At the B2GP-PLYP-D3(BJ)//ωB97X-D3(BJ) level, gaseous Fe(CO) (name: carbonyliron) (remark: the triplet is spin-contaminated, so the true gap may differ much; a ground state's spin is unsure; the neutral has a lower form) shows a ΔE(quintet → triplet) excluding zero-point energy of 0.04 eV.

According to transition-state theory on optB88-vdW//r2SCAN+rVV10, bis(ethylcyclopentadienyl)ruthenium adsorbed on amorphous Ta₂O₅ surface bearing 4.7 OH groups per nm² (1.27 nm² supercell, gas pressure 10 Pa) (remark: not checked against measurements; one patch of a glass that a learned potential made; the slab has a lower form) has a log10 of the equilibrium fractional coverage by the intact molecule at 250 °C, ignoring reactions of -0.2.

According to harmonic transition-state theory on r2SCAN+rVV10//rev-vdW-DF2, surface decomposition of SiF₂I₂* to SiF₂I* + I* on the Si termination of CoSi₂(111) (remark: the same calculation in rev-vdW-DF2 missed its lab check on barriers) has a lg(k_fwd/s⁻¹) at 200 °C of 9.1, a lg(k_fwd/s⁻¹) at 300 °C of 9.7, a lg(k_fwd/s⁻¹) at 400 °C of 10.2, a log10(k_rev/s⁻¹) at 300 °C, per site at unit coverages of -4.4 and a log10 of the reaction probability per gas-surface collision at 300 °C of -3.4.

At the HSE06-D3(BJ)//r2SCAN+rVV10 level, the reaction Hf(OtBu)4 → Hf(OtBu)3* + OtBu* (Hf(OtBu)4 = tetrakis(tert-butoxo)hafnium) on amorphous MoO₃, OH coverage 4.1 nm⁻² (native MoOx model) (1.46 nm² surface unit cell) (remark: r2SCAN+rVV10 missed its lab check on barriers; from a constrained structure, not a true saddle; one patch of a glass that a learned potential made) shows a surface reaction barrier starting from the adsorbed state of -0.01 eV and an energy of the transition state with respect to the separated reactants of -1.05 eV.